When the protonolysis reaction GaH(CH3)2(g) + H2(g) → GaH2(CH3)(g) + CH4(g) is calculated with ωB97M-V//ωB97X-D3(BJ), the ΔHr(T = 298 K) is -25.4 kJ/mol, the molar Gibbs energy change on reaction at 100 °C and a pressure of 1 bar is -30.7 kJ/mol, the molar Gibbs energy change on reaction at 200 °C and a pressure of 1 bar is -31.9 kJ/mol, the molar Gibbs energy change on reaction at 300 °C and a pressure of 1 bar is -32.9 kJ/mol and the molar Gibbs energy change on reaction at 400 °C and a pressure of 1 bar is -33.5 kJ/mol.

When the formation of Cu(C2H5)I2 from CuI and CH3CH2I by gas-phase oxidative addition is calculated with ωB97M-V//ωB97X-D3(BJ) (remark: this method missed its lab check on transition metals' reaction enthalpies; a species has a lower, rearranged form; the path may end in a higher isomer of the product; a species is a high-lying triplet, not what would really form), the ΔHr(T = 298 K) is 61.0 kJ/mol, the molar Gibbs energy change on reaction at 100 °C and a pressure of 1 bar is 101.4 kJ/mol, the molar Gibbs energy change on reaction at 200 °C and a pressure of 1 bar is 113.7 kJ/mol, the molar Gibbs energy change on reaction at 300 °C and a pressure of 1 bar is 125.9 kJ/mol and the molar Gibbs energy change on reaction at 400 °C and a pressure of 1 bar is 138.1 kJ/mol.

When the gas-phase reaction MoOCl4 + SiF(OH)(OSiH3)2 → Mo(OSiF(OSiH3)2)(OH)Cl4 (second reactant: a molecular model of a silanol beside a fluoride; surface modeled: silica) is calculated with r²SCAN-D4//ωB97X-D3(BJ) (remark: not checked against measurements), the ΔHr(T = 298 K) is 8.4 kJ/mol.

We ran PW6B95-D3(BJ)//ωB97X-D3(BJ) on the gas-phase abstraction Rh(EtCp)(CO)2 + NH2 → Rh(cyclo[C(CHCH3)CHCHCHCH])(CO)2 + NH3 (remark: the same calculation in ωB97M-V missed its lab check on transition metals' reaction enthalpies) and found that its ΔHr(T = 298 K) is -87.5 kJ/mol.

We ran r²SCAN-D4//ωB97X-D3(BJ) on the vapor-phase ligand metathesis of TaHCl4 with BH3 giving TaH2Cl3 and BH2Cl (remark: not checked against measurements) and found that its ΔHr(T = 298 K) is 48.2 kJ/mol.

When the vapor-phase ligand metathesis of WH3(O)F with SiH4 giving WH4(O) and SiH3F is calculated with r²SCAN-D4//ωB97X-D3(BJ) (remark: not checked against measurements), the ΔHr(T = 298 K) is 82.5 kJ/mol.

We ran ωB97M-V//ωB97X-D3(BJ) on the gas-phase abstraction MoH2(EtCp)2 + OH → MoH(EtCp)2 + H2O (remark: this method missed its lab check on transition metals' reaction enthalpies) and found that its ΔHr(T = 298 K) is -213.9 kJ/mol, its molar Gibbs energy change on reaction at 100 °C and a pressure of 1 bar is -216.7 kJ/mol, its molar Gibbs energy change on reaction at 200 °C and a pressure of 1 bar is -217.2 kJ/mol, its molar Gibbs energy change on reaction at 300 °C and a pressure of 1 bar is -217.6 kJ/mol and its molar Gibbs energy change on reaction at 400 °C and a pressure of 1 bar is -217.9 kJ/mol.

We ran CCSD(T)//ωB97X-D3(BJ) on the gas-phase abstraction Al(CH3CH(CH3)O)(CH3)2 + O → Al(CH3C(CH3)O)(CH3)2 + OH and found that its ΔHr(T = 298 K) is -34.4 kJ/mol.

We ran PW6B95-D3(BJ)//ωB97X-D3(BJ) on the gas-phase abstraction reaction of SiCl(CH3)3 with OH to give SiCl(CH2)(CH3)2 and H2O and found that its ΔHr(T = 298 K) is -62.8 kJ/mol.

We ran PBE0-D3(BJ)//ωB97X-D3(BJ) on the gas-phase ligand exchange via proton transfer Al(CH3)2Cl + CH3C(O)OH → Al(CH3C(O)O)(CH3)2 + HCl and found that its ΔHr(T = 298 K) is -42.6 kJ/mol.

When the protonolysis reaction Mo(OH)3Cl(g) + H2O(g) → Mo(OH)4(g) + HCl(g) is calculated with CCSD(T)//ωB97X-D3(BJ) (remark: the same calculation in ωB97M-V missed its lab check on transition metals' reaction enthalpies), the ΔHr(T = 298 K) is 72.5 kJ/mol.

When the gas-phase reaction MoO2Br2 + Si(NH2)3 → MoOBr2 + Si(O)(NH2)3 (second reactant: a molecular model of a K centre, which is a threefold Si with an unpaired electron; surface modeled: silicon nitride) is calculated with CCSD(T)//ωB97X-D3(BJ) (remark: not checked against measurements; the pair has a much lower bound form, so the molecule may stay on the site instead), the ΔHr(T = 298 K) is 91.5 kJ/mol.

We ran PBE0-D3(BJ)//ωB97X-D3(BJ) on the gas-phase ligand exchange Mo(CH2CHCH2)4 + SiH3N(CH3)2 → Mo(CH2CHCH2)3(N(CH3)2) + SiH3CH2CHCH2 (remark: not checked against measurements) and found that its ΔHr(T = 298 K) is 76.9 kJ/mol.

We ran CCSD(T)//ωB97X-D3(BJ) on the protonolysis reaction BBr3(g) + H2O2(g) → BBr2OOH(g) + HBr(g) and found that its ΔHr(T = 298 K) is -58.4 kJ/mol.

When the gas-phase protolysis Hf(N(CH3)2)4 + (CH3)2NNH2 → Hf(CH3N(CH3)NH)(N(CH3)2)3 + HN(CH3)2 is calculated with ωB97M-V//ωB97X-D3(BJ) (remark: this method missed its lab check on transition metals' reaction enthalpies), the ΔHr(T = 298 K) is -40.5 kJ/mol, the molar Gibbs energy change on reaction at 100 °C and a pressure of 1 bar is -34.6 kJ/mol, the molar Gibbs energy change on reaction at 200 °C and a pressure of 1 bar is -33.6 kJ/mol, the molar Gibbs energy change on reaction at 300 °C and a pressure of 1 bar is -32.7 kJ/mol and the molar Gibbs energy change on reaction at 400 °C and a pressure of 1 bar is -31.9 kJ/mol.

We ran CCSD(T)//ωB97X-D3(BJ) on the formation of CoH(CH2CHCH2)(NH2)(CO)2 from Co(CH2CHCH2)(CO)2 and NH3 by gas-phase oxidative addition (remark: the same calculation in ωB97M-V missed its lab check on transition metals' reaction enthalpies; a large T1 diagnostic; a species has a lower, rearranged form; the path may end in a higher isomer of the product) and found that its ΔHr(T = 298 K) is 84.6 kJ/mol.

We ran r²SCAN-D4//ωB97X-D3(BJ) on the protonolysis reaction Al(NH2)2F(g) + NH3(g) → Al(NH2)3(g) + HF(g) and found that its ΔHr(T = 298 K) is 106.5 kJ/mol.

When the protonolysis reaction Ta(OH)3F2(g) + H2O(g) → Ta(OH)4F(g) + HF(g) is calculated with PBE0-D3(BJ)//ωB97X-D3(BJ) (remark: the same calculation in ωB97M-V missed its lab check on transition metals' reaction enthalpies), the ΔHr(T = 298 K) is 37.0 kJ/mol.

We ran r²SCAN+rVV10//PBE0-D3(BJ) on the gas-phase reaction CH3CH2NH2 → C2H4 + NH3 and found that its ΔHr(T = 298 K) is 68.9 kJ/mol.